DFT results

We ran TASK on a C vacancy with added 4 H near the interface of nitrided SiO2 on the polar faces of 4H-SiC (interface 1, nitrided SiO2 against the Si face ((0001)) of 4H-SiC, 3.8 Å into the 4H-SiC) (remark: one site in one model; the same calculation in HSE06 missed its lab check) and found that its Et − Ev (+2/0), 4H-SiC is 0.27 eV.